Calculated properties

amorphous indium gallium zinc oxide with an atomic ratio of In:Ga:Zn = 2:2:1, In atom (neighbours O at 2.16, 2.17, 2.23, 2.25 and 2.34 Å; H at 1.84 Å; nearest metal Ga at 3.19 Å; 1.84 Å from the defect) at interstitial H (charge -1; as H on metal; nearest metals In at 1.8 Å, In at 1.9 Å, Ga at 2.7 Å, Ga at 3.2 Å and In at 3.4 Å); HSE06 on r2SCAN geometries (remark: such values missed their lab check, which had only other elements; a learned potential made the glass; usually not the lowest form at this charge; the sign means little, as η is near 1); quadrupole coupling C_Q of ¹¹⁵In -186 MHz; field-gradient asymmetry η 0.94
zircon-type ZrSiO4, P on the Si site, charge +1, atom: Si with 4 O at 1.62 to 1.63 Å, 3.6 Å from the defect; HSE06 ΔSCF on r2SCAN geometries (remark: such values missed their lab check; the frozen core may make Si's shifts 10 to 20% too large); core-level Si 2p binding-energy shift (relative to the perfect crystal) 0.25 eV
TaN (tantalum mononitride) (space group P-6m2), WC-type, equibiaxial tensile strain in the (0001) plane, relaxed along the plane normal; r²SCAN (remark: past the first instability in r2SCAN); strain normal to the plane (at 16% biaxial strain) -3.5 %; strain normal to the plane (at 18% biaxial strain) -3.8 %; strain normal to the plane (at 20% biaxial strain) -4.0 %; strain normal to the plane (at 22% biaxial strain) -4.3 %; strain normal to the plane (at 24% biaxial strain) -4.6 %; strain normal to the plane (at 26% biaxial strain) -4.9 %
vacancy of oxygen at the 180-degree domain wall on (010) in polar orthorhombic (Pca21) Hf0.5Zr0.5O2, tetragonal pattern preserved, polar layers aligned, layered cation ordering along c, charge state +2, defect at (0.25, 0.25, 0.25) in the nonpolar parent cell, 4-fold coordinated O site, one defect per 53 Å² of wall area; LDA on r2SCAN+rVV10 geometries (remark: not checked against measurements; the wall slides freely from some places; uncorrected for its images' field, which can attract the wall); binding energy to the wall (positive if they attract) 0.856 eV